DFT results

## bond-breaking step N2O* → N2* + O* on chlorine-precovered iridium (111), 7.8 Cl nm⁻², 1.03 nm² cell
harmonic transition-state theory on optB88-vdW//rev-vdW-DF2 results
remark: the same calculation in rev-vdW-DF2 missed its lab check on clean surfaces' barriers; the layer rearranges into a higher form than its reference, and a lower one may exist; the search may have missed a lower arrangement of the layer
log10 of the forward rate constant in s⁻¹ at 200 °C: 6.6
log10 of the forward rate constant in s⁻¹ at 300 °C: 7.2
log10 of the forward rate constant in s⁻¹ at 400 °C: 7.7
log10(k_rev/s⁻¹) at 300 °C, per site at unit coverages: -3.5
log10 of the reactive sticking probability at 300 °C, assuming no blocking by the layer: -5.2

## H-transfer step from adsorbed CH3CH2CH to the Rh(100) surface, CH3CH2CH* → CH3CH2C* + H*
rev-vdW-DF2 results
remark: not checked against measurements
ΔE_rxn (species adsorbed separately): -0.78 eV

## an extra W atom in amorphous W36Si14N50, relaxed from the largest voids, mean over sites
DFT-r2SCAN results
remark: this method missed its lab check; a learned potential made the glass; an estimate, as the glass settled further at some sites; other atoms move most in some hops; single hops understate the barrier to diffusion
E_sol(TS) of the lowest-barrier hop, ref. bulk W: 2.44 eV

## HfO2 [Pca21], Al atom occupying a Hf lattice site adjacent to H in an interstitial position, charge -1, spin 1/2, about C1 symmetry, nucleus: O with 1 H at 0.98 Å, 1 Al at 1.95 Å and 2 Hf at 2.37 to 2.40 Å, 2.37 Å from the atom with the most spin
DD-PBE0 on HSE06 geometries results
remark: this charge is never the stable one; the electron may be partly the host's own
¹⁷O A_iso: -38.6 MHz
A_dip(¹⁷O) (A∥ = A_iso + 2A_dip): -1.10 MHz
electric quadrupole interaction constant eQV_zz/h of O-17: -4.86 MHz
Voronoi spin population of the atom: 0.057 electrons

## SiO2(101) (α-cristobalite, 4.9 single silanols/nm²), band of the Si-O stretch of OH bonded to Si (the lower in wavenumber of 2 such; one mode per cell) at the reacting site after the step Mg-O-H* + Hf(NMe2)4 → Mg-O-Hf(NMe2)3* + HNMe2 (earlier: MgCp2 binds at O-H and loses Cp as CpH, then H2O replaces the grafted group's Cp with OH, releasing CpH), 1.6 nm² cell
rev-vdW-DF2 results
remark: the product may have lower forms
bond length averaged over the stretching bonds: 1.643 angstrom

## zinc blende InP, Rh atom occupying an In lattice site, net spin 1 μB at charge +1 and 2 μB at charge 0
DD-r²SCAN + one-dimensional multiphonon theory with HSE06 coupling results
remark: the spin is unsure; from an extrapolated curve; such values missed their lab check badly, and real capture can be far faster
hole-capture cross section of the 0 charge state at 300 K, direct multiphonon process: 2.2e-17 cm²

## an extra Mn atom in amorphous HfO2, mean over cells' lowest sites
PBEsol on r²SCAN geometries results
remark: not checked against measurements; a learned potential made the glass; an electronic state is unsure; charge or spin leaves the guest in some cells; this method may prefer other sites
transition level ε(+2/+1) measured from the VBM: 2.77 eV

## reaction O2* → 2 O* on Ru(10-15) precovered with 2.2 tmm per nm², 1.35 nm² cell, tmm: trimethylenemethane
harmonic transition-state theory on RPBE//rev-vdW-DF2 results
remark: the layer rearranges into a lower form than its reference; an adsorbed state may be short-lived; it may split as it lands; counts from the reactant's rearranged layer; the search may have missed a lower arrangement of the layer; no saddle was found on the path
log10 of the forward rate constant in s⁻¹ at 200 °C: 13.0
log10 of the forward rate constant in s⁻¹ at 300 °C: 13.0
log10 of the forward rate constant in s⁻¹ at 400 °C: 13.1

## bilayer of GaSe-type Ga2SSe (S-Ga-Ga-Se from the bottom) on SnS2 sliding from AbC AbbA to AbC BccB stacking, sites lettered from the bottom, anions in capitals, strained to a common lattice
r²SCAN+rVV10 results
remark: not checked against measurements; the shear stress is rough
peak interlayer shear stress (out of AbC BccB stacking): 300 MPa

## Zn segregated to the coincidence interface between Cu(111) and Ti(0001), one solute atom per 0.66 nm², matched at 4:3 surface cells, rotated by 30°, Ti strained by -0.6% and -0.6%
DFT-r2SCAN results
remark: not checked against measurements; an idealized interface, with no sites tried inside the Ti; the conductor would break within itself first
solute segregation energy from a bulk Cu substitutional site to the Ti fracture surface (negative = favourable): 0.17 eV

## PtAl2 [Fm-3m], Cd diffusion by exchange with a vacancy, on Al's site, paired with a vacancy of Al, rich limits set by the pure elements or spontaneous vacancies, ignoring other compounds
PBEsol on r²SCAN geometries results
remark: the same calculation in r2SCAN missed its lab check; diffusion in real samples may be far faster
diffusion activation energy at the equilibrium vacancy concentration under Pt-rich conditions: 2.00 eV
diffusion activation energy at the equilibrium vacancy concentration under Al-rich conditions: 3.30 eV

## amorphous InGaZnO4 with 6.9 × 10¹⁴ OH groups/cm², reaction O-H* + Sn(OMe)4 → O-Sn(OMe)3* + MeOH (first ligand exchange), 1.16 nm² cell
HSE06-D3(BJ)//r²SCAN+rVV10 results
remark: one patch of a glass that a learned potential made
calculated thin-slab Eg including surface states prior to reaction: 3.00 eV
vacuum-aligned highest occupied eigenvalue of the initial slab: -6.69 eV
lowest unoccupied eigenvalue of the slab prior to the step (E_vac = 0): -3.68 eV
calculated thin-slab band gap with surface states for the activated complex: 2.94 eV
calculated thin-slab Eg including surface states after reaction and desorption of any gaseous byproduct: 2.97 eV
E_HOMO (slab, vs. vacuum, after reaction, any gas product removed): -6.47 eV

## clean bixbyite In2O3(111) surface, C atom (in C5H7O2; bonded to O and 2 C; one of 2 alike) of reacted acetylacetone (enol) (split into C5H7O2 (on In) and H (on O)), coverage 0.56 per nm²
PBEsol ΔSCF on r²SCAN+rVV10 geometries results
remark: not checked against measurements; other products may be lower; less sure, as electrons probably drifted into a level that the hole pulls down
ΔEB(C 1s) relative to C bonded to O and 2 C in the free Hacac molecule, C–O 1.25 Å, C–C 1.43–1.50 Å: -0.72 eV

## zinc blende ZnS [F-43m], Ag atom occupying a Zn lattice site adjacent to H in an interstitial position, charge 0, atom: S with 1 H at 1.37 Å and 3 Zn at 2.39 Å, 1.4 Å from the defect
r²SCAN ΔSCF results
remark: such values missed their lab check, which had only other elements
S 2p core-level shift relative to the perfect crystal: 1.00 eV
initial-state component of the sulfur 2p XPS chemical shift, referenced to the defect-free host: 0.86 eV
final-state relaxation contribution to the S 2p BE shift from the perfect-lattice value: 0.14 eV

## the aqueous conversion of [Ce(C2F3O2)(H2O)8]²⁺ (tricapped trigonal prismatic, doublet, ligand bound by 1 carboxyl O) to [Ce(C2F3O2)(H2O)7]²⁺ (dodecahedral, doublet, ligand bound by 1 carboxyl O), balanced by liquid water; ligand, in any protonation state: trifluoroacetate
PBE0-D3(BJ)/SMD//B3LYP-D4 with no outer waters results
remark: not checked against measurements
change in standard Gibbs free energy at 25 °C: -9.9 kJ/mol

## alpha-Al2O3, Hf atom occupying an Al lattice site adjacent to a Mg atom occupying an Al lattice site, charge +1, spin 1/2, about C1 symmetry, nucleus: Hf with 6 O at 1.97 to 2.14 Å, part of the defect, 4.34 Å from the atom with the most spin
PBEsol on HSE06 geometries results
Voronoi spin population of the atom: 0.000 electrons